PET-OMat-S (machine-learned potential) predicts that K2PbSnBr6 in P4/mmm has a lowest Γ-point phonon frequency excluding acoustic modes (imaginary reported as negative) of -52.29 cm-1.